Task: estimate the r²SCAN+rVV10 result for stannite-type CdCu2GeTe4.
Answer: hole mass (in the ab plane) 0.49 m_e and hole mass (along c) 0.46 m_e